Calculated properties

crystal  system  functional  remark  binding energy Eb of the fluorine 1s level with respect to the vacuum level of the surface without adsorbates (calibrated to one measured line) [eV]
(100) surface of Si0.5Ge0.5 with each dimer capped by OH at silicon and H at germanium, the groups alternating sides along the row  F atom (in C4F6; bonded to C; F-C 1.31 Å; one of 3 alike) of reacted hexafluorobutadiene (inserted into a surface Ge-Si bond), surface concentration Γ = 0.82 nm⁻²  r²SCAN ΔSCF on r²SCAN+rVV10 geometries  its lab check passed, but had no case like this; one random arrangement of the alloy; other products may be lower; less sure, as electrons probably drifted into a level that the hole pulls down  693.02
AlN(0001) with 0.75 F per top-layer Al atom  F atom (bonded to H, and to Al of the surface) of intact adsorbed HF, surface concentration Γ = 1.00 nm⁻²  r²SCAN ΔSCF on r²SCAN+rVV10 geometries  its lab check passed, but had no case like this; the slab has an unscreened polarization field; partly dissociated, with a bond stretched by over 18%; the slab's own field lowers the top's lines by roughly 0.55 eV against the substrate's; a bond of the surface opens  693.00
fluorinated (-111) surface of monoclinic HfO2 with 18.3 F atoms per nm²  surface F atom (bonded to 3 Hf; 3.5 Å below the adsorbate-free surface's top heavy atom; one of 2 alike) beside intact adsorbed AlEt3, surface concentration Γ = 0.76 nm⁻²  r²SCAN ΔSCF on r²SCAN+rVV10 geometries  its lab check passed, but had no case like this; the surface is metastable, as it has a lower form; partly dissociated, with a bond stretched by over 18%; a bond of the surface opens  692.90
bare hexagonal La2O3(0001) surface  F atom (bonded to Mo, and to La of the surface) of intact adsorbed MoF6, surface concentration Γ = 0.83 nm⁻²  PBEsol ΔSCF on r²SCAN+rVV10 geometries  its lab check passed, but had no case like this; partly dissociated, with a bond stretched by over 18%; at best metastable, as a reacted form is lower; a bond of the surface opens; a little less sure, as it converged slowly  689.19